half-Heusler HfRhSb | r2SCAN | lattice parameter a: 6.265 angstrom | density: 10.89 g/cc | mean nearest-neighbour distance: 2.713 angstrom; vs experiment: a = 6.236 Å (MgAgAs type)
SiGe (No. 69) | r2SCAN | lattice parameter a: 3.916 angstrom | unit-cell parameter b: 9.496 angstrom | unit-cell parameter c: 9.708 angstrom | density: 3.706 g/cc | mean nearest-neighbour distance: 2.390 angstrom | min. Si–1NN distance: 2.354 angstrom